formula & space group & system & functional & result \\
\hline
SiC2 & P-3m1 & (0001) plane strained biaxially by +0.5% & DFT (PBEsol) & E_strained − E_unstrained 0.432 meV atom⁻¹; average in-plane stress (tensile positive) 2.706 GPa \\
Bi2InAg & Immm & (001)-plane biaxial strain: +2%, cell clamped out of plane & PET-OMAD-S (machine-learned potential) & E_strained − E_unstrained 7.937 meV atom⁻¹; average in-plane stress (tensile positive) 2.234 GPa \\
trigonal Se & - & (0001) plane strained biaxially by -0.5% & r2SCAN+rVV10 & E_strained − E_unstrained 0.177 meV atom⁻¹; average in-plane stress (tensile positive) -0.111 GPa \\
Sn2S3Se & Imm2 & (001) plane strained biaxially by -0.75% & DFT (PBEsol) & E_strained − E_unstrained 0.739 meV atom⁻¹; average in-plane stress (tensile positive) -0.545 GPa \\
InScYN3 & P3m1 & (0001) plane strained biaxially by +3% & DFT (PBE) & E_strained − E_unstrained 26.53 meV atom⁻¹; average in-plane stress (tensile positive) 10.31 GPa \\
Cu2AuIn2 & P3m1 & +2% biaxial strain in the (10-10) plane, other dimensions held & PET-OMAD-S (machine-learned potential) & E_strained − E_unstrained 9.122 meV atom⁻¹; average in-plane stress (tensile positive) 3.958 GPa \\
Ga3InCu4O8 & P-3m1 & (0001) plane strained biaxially by -1.5% & DFT (PBE) & E_strained − E_unstrained 4.280 meV atom⁻¹; average in-plane stress (tensile positive) -3.587 GPa \\
AlB2 & P6/mmm & (10-10) plane strained biaxially by +2.25% & DFT (PBEsol) & E_strained − E_unstrained 11.75 meV atom⁻¹; average in-plane stress (tensile positive) 9.501 GPa \\
InTlCu2Se4 & I-4 & [001] axis strained uniaxially by +1.2% & DFT (PBE) & E_strained − E_unstrained 0.368 meV atom⁻¹; tension-positive uniaxial stress 0.418 GPa \\
Zn3CdMg2O6 & R3 & [0001] axis strained uniaxially by -1.2% & PET-OMat-S (machine-learned potential) & E_strained − E_unstrained 0.641 meV atom⁻¹; tension-positive uniaxial stress -1.246 GPa \\
Pt2PdTe3 & Cmc2_1 & (001) plane strained biaxially by -1% & PET-OMat-S (machine-learned potential) & E_strained − E_unstrained 1.869 meV atom⁻¹; average in-plane stress (tensile positive) -1.330 GPa \\
In5P3As2 & I-4m2 & [100] axis strained uniaxially by -1% & DFT (PBE) & E_strained − E_unstrained 0.672 meV atom⁻¹; tension-positive uniaxial stress -0.774 GPa \\